DFT results

| Crystal | Space group | System | Theory | Remark | ¹⁷O isotropic hyperfine coupling constant [MHz] | ¹⁷O anisotropic hfi parameter (A∥ − a)/2 [MHz] | e²qQ/h for ¹⁷O [MHz] | Voronoi spin population of the atom [electrons] |
|---|---|---|---|---|---|---|---|---|
| monoclinic HfO2 | P21/c | Sc on Hf's site next to Si on Hf's site, charge 0, spin 1/2, about C1 symmetry, nucleus: O with 1 O at 2.10 Å and 3 Hf at 2.10 to 2.16 Å, 2.1 Å from the atom with the most spin | DD-PBE0 on HSE06 geometries | a lower, rearranged state exists | -75.1 | -74.7 | -6.00 | 0.451 |